Compound  Symmetry  Case  Method  Remark  Result
C4Ce2FLi3O12  No. 194  -  PBEsol  doubtful  D(E) averaged from about 0.4 eV below to about 0.4 eV above EF 0.620 states/eV per atom
As6Ca3Hf2Y  No. 12  neutral V(As) (site 2 of 2), 36-atom simulation cell  r2SCAN  -  D(E) averaged from about 0.4 eV below to about 0.4 eV above EF 0.122 states/eV per atom
Sc3Bi2Se  C2/m  S substituting for Se, 1 in 6  HSE06  -  D(E) averaged from about 0.4 eV below to about 0.4 eV above EF 0.346 states/eV per atom
Al2C4Ta5W  No. 164  -  HSE12  -  D(E) averaged from about 0.4 eV below to about 0.4 eV above EF 0.230 states/eV per atom
AlAu2Ca  No. 166  Mg(Ca), site fraction 1/8  PBEsol  -  D(E) averaged from about 0.4 eV below to about 0.4 eV above EF 0.432 states/eV per atom
Pt2Te  No. 194  -  PBEsol  -  D(E) averaged from about 0.4 eV below to about 0.4 eV above EF 0.466 states/eV per atom
AsMo3P6SbW  No. 8  -  GAM  -  D(E) averaged from about 0.4 eV below to about 0.4 eV above EF 0.209 states/eV per atom; mixing energy relative to WMo3P6As2 and WMo3P6Sb2 in the Cm structure 1.424 meV per atom
Ta4InC3  P63/mmc  Pb substituting for In, 25% Pb  AM05  -  D(E) averaged from about 0.4 eV below to about 0.4 eV above EF 0.295 states/eV per atom
Fe8MnPdPt2  No. 6  -  PBEsol  not the ground state  D(E) averaged from about 0.4 eV below to about 0.4 eV above EF 1.250 states/eV per atom; spin polarisation near the Fermi level -24.21 %; maximum atom-resolved spin moment 3.091 Bohr magnetons
GaGeMn  No. 129  Sn(Ge), site fraction 1/8  BEEF-vdW  -  D(E) averaged from about 0.4 eV below to about 0.4 eV above EF 0.567 states/eV per atom; spin polarisation near the Fermi level 6.28 %; net magnetic moment of the simulation cell (spin only) 18.48 Bohr magnetons; maximum atom-resolved spin moment 2.512 Bohr magnetons
AlV7  No. 166  -  r2SCAN+SOC  -  D(E) averaged from about 0.4 eV below to about 0.4 eV above EF 1.259 states/eV per atom
Ir7La3Pd2  No. 12  -  r2SCAN  -  D(E) averaged from about 0.4 eV below to about 0.4 eV above EF 0.771 states/eV per atom
MnS2  No. 6  neutral S(i), 24-atom simulation cell  rVV10  doubtful: the average over energy may be far from the value at the Fermi level itself, and can even change the other way  D(E) averaged from about 0.4 eV below to about 0.4 eV above EF 0.337 states/eV per atom
CFe2Sn2Y2  No. 12  -  HSE12s  -  D(E) averaged from about 0.4 eV below to about 0.4 eV above EF 0.398 states/eV per atom
Au8Hf3Sc3  No. 38  -  r2SCAN+SOC  -  D(E) averaged from about 0.4 eV below to about 0.4 eV above EF 0.661 states/eV per atom
PdSe2  Pa-3  Nb substituting for Pd, 1 in 8  rev-vdW-DF2  -  D(E) averaged from about 0.4 eV below to about 0.4 eV above EF 0.614 states/eV per atom